Simulation summary

According to r2SCAN, the (010) face of CrNiP in No. 62 (film thickness 3.5 Å) (remark: not the ground state) has a DOS near E_F (about ±0.2 eV) of 0.542 states/eV per atom, a DOS spin polarization near E_F of 44.76 % and a maximum spin magnetic moment on a single atom of 3.576 μ_B.